How well do first-principles methods describe Na2SnF6 (P42/mnm)?

### Lattice constant c
| source | value | notes |
|---|---|---|
| r²SCAN | 10.05 Å | calculated |
| expt. | 10.122 Å | trirutile |
| expt. | 10.11 Å | trirutile |

### Lattice constant a
| source | value | notes |
|---|---|---|
| r²SCAN | 5.023 Å | calculated |
| expt. | 5.053 Å | trirutile |
| expt. | 5.06 Å | trirutile |